Simulation summary

- amorphous HfO2 with 6.7 OH/nm², reaction O-H* + PCl3 → O-PCl2* + HCl, 1.19 nm² supercell: r²SCAN+rVV10 (remark: one patch of a glass that a learned potential made; other bonds change too) dTS(H–Cl) of the bond formed in the reaction 3.11 angstrom, dTS(P–O) of the bond formed in the reaction 1.81 angstrom, O–H separation at the saddle point for the bond that breaks 0.97 angstrom, P–Cl separation at the saddle point for the bond that breaks 2.30 angstrom, lower bound on the magnitude of the imaginary vibrational frequency at the transition state 52 cm^-1
- gas-phase reaction Ru(chd)(CO)2 + Si(CH3)(OSiH3)3 → Ru(Si(OSiH3)3)(CH3)(chd)(CO)2, second reactant: a molecular model of a methyl; surface modeled: a low-k organosilicate; chd: 1,3-cyclohexadiene: PW6B95-D3(BJ)//ωB97X-D3(BJ) (remark: not checked against measurements) ΔH‡ (298 K, singlet path, vs. separated reactants) 34.1 kJ/mol
- non-crystalline In-Zn oxide of metal composition In:Zn = 1:3, O atom (bonded to 2 In and 2 Zn; to 3 In and 2 Zn without the defect; 2.84 Å from the defect) at an O vacancy holding one H (charge -1; as H on metal; the missing O was bonded to 1 In and 3 Zn; nearest metals Zn at 2.0 Å, Zn at 2.1 Å, Zn at 2.4 Å, In at 2.5 Å and Zn at 3.1 Å): HSE06 on r²SCAN geometries (remark: such values missed their lab check; a learned potential made the glass; it may ionize in a larger cell; metals trap two of the electrons, and in HSE06 such forms are almost never as stable as charge +1; includes a lasting rearrangement of the glass) ¹⁷O NMR quadrupolar coupling parameter C_Q 1.66 MHz
- non-crystalline Ga-Zn oxide of metal composition Ga:Zn = 1:2, O atom (neighbours Ga at 1.83 Å (which has 3 O), Zn at 1.92 Å (4 O), Zn at 1.97 Å (4 O); 3.63 Å from the defect) at an O vacancy holding one H (charge 0; as H on metal; the missing O was bonded to 1 Ga and 3 Zn; nearest metals Ga at 2.0 Å, Zn at 2.0 Å, Zn at 2.3 Å, Zn at 2.6 Å and Ga at 3.5 Å): LAK on r²SCAN geometries (remark: a learned potential made the glass; this form is never the stable one in HSE06) s-like net spin within the atom's PAW radius 0.008 electrons, spin-up minus spin-down p occupancy of the atom's PAW sphere 0.068 electrons
- free pair of neutral aluminum and osmium atoms, lowest state identified, spin-unrestricted SCF: scalar-relativistic r²SCAN (remark: spin-contaminated, so the true ground state's may differ) number of spin-up minus spin-down electrons with the atoms 1.4 Å apart 1, number of spin-up minus spin-down electrons with the atoms 1.5 Å apart 1
- free-standing graphene sheet with a six-atom vacancy (one ring), O substituted at its 6 edge sites and one NH3 molecule on top: transition-state theory on RPBE-D3(0) on r²SCAN+rVV10 geometries (remark: not checked against measurements; rough, by a factor of ten or more; no tunnelling) common logarithm of the passage rate in s⁻¹ through one opening from gas at 1 bar and 25 °C -3.1, common logarithm of the passage rate in s⁻¹ through one opening from gas at 1 bar and 400 °C 1.7
- aqueous cleavage of the Si-Si bond of SiH(OH)-SiH2 in the ring SiH(OH)(SiH2)3 (a cluster model of amorphous silicon) by HF, 3 added explicit waters, c(etchant) = 1 mol/L, along the associative path: ωB97M-V/SMD//B3LYP-D4 (remark: this method missed its lab check) gas-phase electronic energy component of the Gibbs free energy of activation at 25 °C 15.6 kJ/mol, ΔΔG‡_solv (continuum model, 25 °C) -13.8 kJ/mol, ZPE part of the Gibbs barrier (25 °C) 3.4 kJ/mol, thermal enthalpy contribution to ΔG‡ at 25 °C 0.8 kJ/mol, −TΔS contribution to ΔG‡ at 25 °C 48.6 kJ/mol
- a shorted capacitor of wurtzite GaN (0001) between Hf(0001) electrodes, 8 cation planes thick, hcp Hf strained to fit the film, single domain, planes counted from the interface that the polarization points away from: r²SCAN+rVV10 (remark: not checked against measurements; an interface reacted) layer-projected DOS at the Fermi energy, cation layer 7 0.059 per eV per cation, layer-projected DOS at the Fermi energy, cation layer 8 0.18 per eV per cation
- β-Si3N4 [P6_3/m], aluminum–vacancy complex (Al_Si–v_N), S = 1/2 center of charge +1 and roughly Cs symmetry, on the N site coordinated by 3 Si at 1.73 Å on average: HSE06 (remark: this charge is never the stable one) net unpaired spin on all aluminum atoms combined 0.09 electrons, net unpaired spin on all nitrogen atoms combined 0.34 electrons, net unpaired spin on all silicon atoms combined 0.57 electrons
- a Ga dangling bond (backed by three N) near the interface of SiO2 on the polar faces of GaN, 0.7 Å into the GaN from interface 1, the Ga face, (0001), of GaN against SiO2, total charge 0, reaction: Ga-H + HF → Ga-F + H2: HISS (remark: one path at one site in one model; the H2 is bound to the site; an end point may not be fully relaxed; not checked against measurements) initial-state energy relative to the isolated neutral passivated site and gas-phase HF -0.06 eV, reaction energy for infinitely separated reactants and products -0.50 eV
- gas-phase dissociative ionization e⁻ + SiH2(py) → SiH2⁺ + pyridine + 2 e⁻, py: pyridine: r²SCAN-D4//ωB97X-D3(BJ) (remark: not checked against measurements) thermochemical threshold Eth(0 K) 10.41 eV
- the gas-phase dissociative electron attachment e⁻ + CoClBr2 → CoClBr⁻ + Br: PBE0-D3(BJ)//ωB97X-D3(BJ) (remark: not checked against measurements) thermochemical threshold Eth(0 K) -1.03 eV
- zinc-blende GaP [F-43m], vacancy of Ga next to a vacancy of P, in its lowest form at each charge: HSE06 (remark: not checked against measurements) variation in defect formation energy with Fermi level at the top of the valence band, charge state -2, isotropic volume change of -1.5% -193 meV, variation in defect formation energy with Fermi level at the top of the valence band, charge state -2, isotropic volume change of +1.5% 158 meV, formation energy shift for q = -2 at EF = EV under -2% in-plane biaxial strain on (001), energetically preferred orientation -644 meV, formation energy shift for q = -2 at EF = EV under +2% in-plane biaxial strain on (001), energetically preferred orientation -149 meV, strain-induced shift in formation energy for the lowest-energy defect orientation, uniaxial stress along [110], -1% strain, q = -2, EF = E_VBM -275 meV, strain-induced shift in formation energy for the lowest-energy defect orientation, uniaxial stress along [110], +1% strain, q = -2, EF = E_VBM -30 meV
- bare Ru(0001), reaction [CH3O3S]* + Ru(EtCp)2 → EtCp* + [CH3O3S]Ru(EtCp)* (Ru(EtCp)2 = bis(ethylcyclopentadienyl)ruthenium) at a full inhibitor layer of methanesulfonic acid (bound by MeSO3H → CH3SO3* + ½ H2; 5.7 per nm²), less one molecule per cell,, 1.57 nm² cell, gas at 10 Pa: transition-state theory on optB88-vdW//r²SCAN+rVV10 (remark: not checked against measurements; from a constrained structure, not a true saddle; the final products' energy is unknown; with estimated vibrations) log10(r_net / s⁻¹) per site at 150 °C, competing reactions neglected -70.2, log10(r_net / s⁻¹) per site at 250 °C, competing reactions neglected -57.1, log10(r_net / s⁻¹) per site at 350 °C, competing reactions neglected -48.2
- Ti(OiPr)4 adsorbed on bare β-Ga2O3(010), non-dissociative adsorption, θ = 0.49 nm⁻²: r²SCAN+rVV10 (remark: not checked against measurements; the surface is metastable, as it has a lower form) energy of adsorption, negative when adsorption is favorable -4.93 eV
- gas-phase dissociative electron attachment e⁻ + Si(OMe)2 → Si(OMe) + OCH3⁻: B2GP-PLYP-D3(BJ)//ωB97X-D3(BJ) (remark: not checked against measurements) thermochemical threshold Eth(0 K) 3.27 eV